Crystal, System, Method, Remark, Result
OH-functionalized amorphous SiO2 at 4.1 OH/nm², "etch step (*O)3SiF + CH2F2(g) → (*O)2SiF2 + *OCH2F (CH2F2 breaking the Si-O back bond), fourfold-coordinated Si, initially 1.58 Å from F and 1.60/1.61/1.63 Å from its O neighbors, 1.63 Å bond dissociates, 1.45 nm² simulation cell", HSE06-D3(BJ)//r2SCAN+rVV10 with a ωB97M-V cluster correction, "r2SCAN+rVV10 missed its lab check on barriers; a lower path may exist; one patch of a glass that a learned potential made; one site of one small amorphous model; the reference surface relaxed to a lower form; the surface is metastable, as it has a lower form", activation barrier (from the adsorbed state) 2.71 eV; transition-state energy (relative to the separated reactants) 2.35 eV; reverse barrier 3.64 eV; overall barrier (largest rise from any state to a later one) 2.71 eV
Cl/Si(001)-(2×1) with rebonded SB-type steps, "reaction SiH3(g) + Cl* → SiH3Cl(g) (abstraction by a radical) at a surface Si atom that is rebonded to a step, 4.73 nm² slab cell", r2SCAN+rVV10, this method missed its lab check on barriers; a barrierless path may exist; an electron probably moves on adsorption; the surface has already gained unpaired spins, activation barrier (from the adsorbed state) 0.17 eV